According to LDA, ordered In0.5Al0.5P0.25Sb0.5As0.25 (space group C2) has a computed Eg of 0.83 eV.
According to HSE06+D3(BJ), ordered Zr0.5Ti0.5Se2 (space group P2/m) (uniaxial strain ∥ [010]: -3%, transverse dimensions constant) has a computed Eg of 0.00 eV.